Computed values

ωB97M-V//ωB97X-D3(BJ) gives the gas-phase oxidative addition RhCl3 + N2H4 → Rh(NH2)2Cl3 (remark: this method missed its lab check on transition metals' reaction enthalpies; a ground state's spin is unsure) a reaction enthalpy at 298 K of -121.4 kJ/mol, a Gibbs energy of reaction at 100 °C and 1 bar of -52.0 kJ/mol, a Gibbs energy of reaction at 200 °C and 1 bar of -34.3 kJ/mol, a Gibbs energy of reaction at 300 °C and 1 bar of -17.1 kJ/mol and a Gibbs energy of reaction at 400 °C and 1 bar of -0.4 kJ/mol.

PW6B95-D3(BJ)//ωB97X-D3(BJ) predicts that the Ga(CH3CH)(C2H5)2 + CH4 abstraction channel of the gas-phase Ga(C2H5)3 + CH3 reaction has a reaction enthalpy at 298 K of -52.5 kJ/mol.

ωB97M-V//ωB97X-D3(BJ) gives the protonolysis reaction Mo(CH3O)Cl3(g) + CH3OH(g) → Mo(CH3O)2Cl2(g) + HCl(g) (remark: this method missed its lab check on transition metals' reaction enthalpies) a reaction enthalpy at 298 K of 10.0 kJ/mol, a Gibbs energy of reaction at 100 °C and 1 bar of 18.7 kJ/mol, a Gibbs energy of reaction at 200 °C and 1 bar of 21.1 kJ/mol, a Gibbs energy of reaction at 300 °C and 1 bar of 23.5 kJ/mol and a Gibbs energy of reaction at 400 °C and 1 bar of 25.9 kJ/mol.

ωB97M-V//ωB97X-D3(BJ) predicts that the gas-phase abstraction Co(Me-amd)2 + CH3 → Co(CH3NC(CH2)NCH3)(Me-amd) + CH4 (Me-amd: N,N'-dimethylacetamidinate) (remark: this method missed its lab check on transition metals' reaction enthalpies; a ground state's spin is unsure) has a reaction enthalpy at 298 K of -29.2 kJ/mol, a Gibbs energy of reaction at 100 °C and 1 bar of -27.2 kJ/mol, a Gibbs energy of reaction at 200 °C and 1 bar of -26.9 kJ/mol, a Gibbs energy of reaction at 300 °C and 1 bar of -26.5 kJ/mol and a Gibbs energy of reaction at 400 °C and 1 bar of -26.2 kJ/mol.

r²SCAN-D4//ωB97X-D3(BJ) predicts that the gas-phase protolysis Ir(cod)Cp + HI → Ir(cod)I + CpH (cod: 1,5-cyclooctadiene) (remark: the same calculation in ωB97M-V missed its lab check on transition metals' reaction enthalpies) has a reaction enthalpy at 298 K of 65.9 kJ/mol.

ωB97M-V//ωB97X-D3(BJ) predicts that the gas-phase oxidative addition RhCp + H2S → RhHCp(SH) (remark: this method missed its lab check on transition metals' reaction enthalpies) has a reaction enthalpy at 298 K of -176.2 kJ/mol, a Gibbs energy of reaction at 100 °C and 1 bar of -117.9 kJ/mol, a Gibbs energy of reaction at 200 °C and 1 bar of -101.8 kJ/mol, a Gibbs energy of reaction at 300 °C and 1 bar of -85.9 kJ/mol and a Gibbs energy of reaction at 400 °C and 1 bar of -70.1 kJ/mol.

ωB97M-V//ωB97X-D3(BJ) predicts that the gas-phase oxidative addition NbHCp2 + N2H4 → NbH(NH2)2Cp2 (remark: this method missed its lab check on transition metals' reaction enthalpies) has a reaction enthalpy at 298 K of -179.3 kJ/mol, a Gibbs energy of reaction at 100 °C and 1 bar of -110.6 kJ/mol, a Gibbs energy of reaction at 200 °C and 1 bar of -92.7 kJ/mol, a Gibbs energy of reaction at 300 °C and 1 bar of -75.2 kJ/mol and a Gibbs energy of reaction at 400 °C and 1 bar of -58.0 kJ/mol.

PW6B95-D3(BJ)//ωB97X-D3(BJ) gives the gas-phase reaction of NiCl2 with HI giving the oxidative-addition product NiHCl2I (remark: the same calculation in ωB97M-V missed its lab check on transition metals' reaction enthalpies; spin-contaminated; a species has a lower, rearranged form) a reaction enthalpy at 298 K of 122.4 kJ/mol.

PBE0-D3(BJ)//ωB97X-D3(BJ) predicts that gas-phase ligand exchange between SiHCl3 and SiF4 to form SiHCl2F and SiClF3 (remark: not checked against measurements) has a reaction enthalpy at 298 K of 6.5 kJ/mol.

PW6B95-D3(BJ)//ωB97X-D3(BJ) gives the gas-phase abstraction Rh(EtCp)(CO)2 + F → Rh(cyclo[C(CHCH3)CHCHCHCH])(CO)2 + HF (remark: the same calculation in ωB97M-V missed its lab check on transition metals' reaction enthalpies) a reaction enthalpy at 298 K of -201.7 kJ/mol.

r²SCAN-D4//ωB97X-D3(BJ) predicts that gas-phase ligand exchange between TaF5 and BBr3 to form TaBrF4 and BBr2F (remark: not checked against measurements) has a reaction enthalpy at 298 K of -36.0 kJ/mol.

CCSD(T)//ωB97X-D3(BJ) predicts that gas-phase ligand exchange between Ti(CH3)F3 and Al(CH3)3 to form Ti(CH3)2F2 and Al(CH3)2F (remark: not checked against measurements) has a reaction enthalpy at 298 K of 0.4 kJ/mol.

ωB97M-V//ωB97X-D3(BJ) predicts that the gas-phase ligand exchange B(CH3)3 + SiH3N(CH3)2 → B(CH3)2(N(CH3)2) + SiH3CH3 (remark: not checked against measurements) has a reaction enthalpy at 298 K of -79.6 kJ/mol, a Gibbs energy of reaction at 100 °C and 1 bar of -72.8 kJ/mol, a Gibbs energy of reaction at 200 °C and 1 bar of -71.6 kJ/mol, a Gibbs energy of reaction at 300 °C and 1 bar of -70.4 kJ/mol and a Gibbs energy of reaction at 400 °C and 1 bar of -69.3 kJ/mol.

PW6B95-D3(BJ)//ωB97X-D3(BJ) predicts that the gas-phase oxidative addition Rh(hfac)(CO) + SiH2Cl2 → Rh(SiH2Cl)(hfac)Cl(CO), hfac = 1,1,1,5,5,5-hexafluoropentane-2,4-dionate (hfac: hexafluoroacetylacetonate) (remark: the same calculation in ωB97M-V missed its lab check on transition metals' reaction enthalpies) has a reaction enthalpy at 298 K of -106.2 kJ/mol.

PBE0-D3(BJ)//ωB97X-D3(BJ) predicts that the gas-phase reaction MoCp2 + SiH3NHSiH3 → MoH(N(SiH3)2)Cp2 (second reactant: a molecular model of an imide bridge; surface modeled: silicon nitride) (remark: not checked against measurements) has a reaction enthalpy at 298 K of -104.1 kJ/mol.

r²SCAN-D4//ωB97X-D3(BJ) gives the protonolysis reaction GeCl4(g) + CH3CH(CH3)OH(g) → GeCl3OCH(CH3)2(g) + HCl(g) a reaction enthalpy at 298 K of 12.4 kJ/mol.